Calculated properties

With DFT (r2SCAN), we obtain for BaMgF₂ (R-3m) a DOS within ~0.2 eV of E_F of 0.100 states/eV per atom.